Within RPBE//rev-vdW-DF2, the reaction Ru(cyclo[C(CH(CH3)2)CHCHC(CH2)CHCH])(tmm)* → Ru(tmm)* + cyclo[C(CH(CH3)2)CHCHC(CH2)CHCH]* on Ru(0001) (tmm: trimethylenemethane) (remark: close to its periodic image, so may depend on the cell's size; the barrier may be too low, as DFT didn't follow the whole path) is found to have an activation barrier from the adsorbed reactant of 0.66 eV.
Within BEEF-vdW on rescaled rev-vdW-DF2 geometries, O absorbed interstitially just under the (111) surface of Pd (O coverage of 1.7 atoms/nm², most favorable site at most 2.15 Å beneath the surface) (remark: the same calculation in rev-vdW-DF2 missed its lab check on pure metals) is found to have an absorption energy (O taken from gaseous H2O minus H2, negative if exothermic) of 2.87 eV and an energy relative to O on the surface of 1.72 eV.
Within r²SCAN+rVV10, a free-standing (111) film of 4 cation layers cut from cubic (Fm-3m) HfO2 (bare, held to its symmetry) (remark: not checked against measurements; keeps its phase only while its symmetry is held) is found to have a mean bond length in cation layer 1 (counted from the surface, mean of both faces) of 2.182 Å and a mean bond length in cation layer 2 (counted from the surface, mean of both faces) of 2.179 Å.
the reaction of HF with the hafnium silicate model compound HfF3-OSi(OH)3 to break the Hf–O bond under aqueous conditions (microsolvated by 3 extra waters, 1 mol/L etchant, metal binds the entering ligand first) was studied in ωB97M-V/SMD//B3LYP-D4 (remark: this method missed its lab check; the metal has fewer neighbors than in many solids, so may react far more easily than its film; the metal may hold too few waters; ωB97M-V's barriers on metals are below measured ones; forms with a further bridge, which can be much lower, were left out), where its Gibbs energy barrier at 25 °C (largest rise from the reactants or any minimum reached first) equals 36.3 kJ/mol and its log10 of the Eyring rate per bond in s⁻¹ (25 °C, 1 mol/L of etchant) equals 6.4.